First-principles data

Formula & Symmetry & Functional & Remark & Result & measured \\
\hline
HfI & P4/nmm & r²SCAN & - & least plasma energy over polarisations 0.29 eV; share of sunlight that a flat surface absorbs 64 %; plasmonic quality −ε1/ε2 at 633 nm 0.00; reflectance at 633 nm 28 %; transmittance of daylight through a film 10 nm thick 51 % & - \\
potassium cyanamide & C2/m & r2SCAN+rVV10 & or more & hole mass in the heaviest direction 50 mₑ & - \\
NiGaSb & F$\bar{4}$3m & r²SCAN & - & calculated band gap 0.0 eV & - \\
altaite (lead telluride) & - & r²SCAN & - & electronic permittivity 23.45 & electronic permittivity 33.4 (cubic, 300 K) \\
ordered Ba$_{0.9375}$Sr$_{0.0625}$TiO$_{3}$ & Cm & HSE & - & calculated band gap 3.7 eV & - \\
RbHCl$_{2}$ & Pnnm & r2SCAN+rVV10 & - & magnetic moment 0.0 μB/atom & - \\
tungsten difluoride dioxide & Fmm2 & r²SCAN & - & calculated band gap 3.3 eV & - \\
SrPbGeSe4 & Ama2 & HSE & - & calculated band gap 2.2 eV & - \\